Calculated properties

r2SCAN + T-matrix and Boltzmann transport run on β-Si3N4 (space group P63/m), Ca on Si's site, charge -2, no free-carrier scattering, 1e20 defects/cm³ (remark: this method missed its lab check on dopants that give free carriers; the defect's scattering is probably a little low; this method makes the pure crystal's conductivity far too high) finished: average rate of phonon scattering by defects at 2 THz = 12 ns⁻¹, average rate of phonon scattering by defects at 3 THz = 300 ns⁻¹, average rate of phonon scattering by defects at 4 THz = 200 ns⁻¹, average rate of phonon scattering by defects at 6 THz = 260 ns⁻¹, average rate of phonon scattering by defects at 8 THz = 210 ns⁻¹, average rate of phonon scattering by defects at 12 THz = 170 ns⁻¹
RPBE//rev-vdW-DF2 run on the reaction HF* → F* + H* on Rh(111) precovered with 13.9 F per nm², 1.01 nm² cell (remark: an adsorbed atom has sunk below the surface; the products may have a lower form, or attract) finished: reverse activation energy relative to the separately adsorbed products = 0.00 eV
one-shot HSE06 on r2SCAN+rVV10 orbitals and geometries run on a free-standing (101) film of 4 cation layers cut from anatase (I41/amd) TiO2, 2×1 cell, with 1 H2O taken up on each face per 39 Å² cell (remark: not checked against measurements; sensitive to the arrangement of H; the k-mesh can miss a band edge) finished: ionization energy averaged over both surfaces = 7.83 eV
a collision-limit estimate on ωB97M-V//PBE0-D3(BJ) run on gas-phase reaction WO(OH)4 → WO(OH)3 + OH (remark: not checked against measurements) finished: upper-bound log10 k(p→∞) at 200 °C, with k in s⁻¹ = -24.0, upper-bound log10 k(p→∞) at 300 °C, with k in s⁻¹ = -16.6, upper-bound log10 k(p→∞) at 400 °C, with k in s⁻¹ = -11.4
ωB97M-V//PBE0-D3(BJ) run on gas-phase reaction SbH2(NEt2) → SbH2(NHEt) + C2H4 (remark: not checked against measurements) finished: enthalpy of reaction at 298 K = 71.3 kJ/mol, ΔG_rxn at 298 K and 1 bar = 22 kJ/mol, ΔG_rxn at 500 K and 1 bar = -12 kJ/mol, ΔG_rxn at 700 K and 1 bar = -46 kJ/mol
PBE0-D3(BJ)/SMD//B3LYP-D4 with no outer waters run on the aqueous equilibrium [VO2(H2O)4]⁺ + C3H4O4 ⇌ [VO2(C3H4O4)(H2O)3]⁺ + H2O, ligand, in any protonation state: malonate (remark: not checked against measurements, and ωB97M-V/SMD's mean absolute error on binding constants is 8.1 log units) finished: log K value for the reaction at 25 °C = -0.3
scalar-relativistic Hartree-Fock run on isolated neutral Rh–Pb atom pair, lowest electronic state found, relative to the separate atoms (remark: not checked against measurements) finished: pair potential V(r) at r = 0.9 Å = 490.9 eV, pair potential V(r) at r = 1 Å = 312.8 eV
HSE06+D3(BJ)//r2SCAN+rVV10 run on Ge(100)-(2×1), with one H on each dimer atom (remark: a thin slab's edges, which may be those of its other face) finished: valence band maximum relative to the vacuum level = -5.07 eV, conduction band minimum relative to the vacuum level = -3.34 eV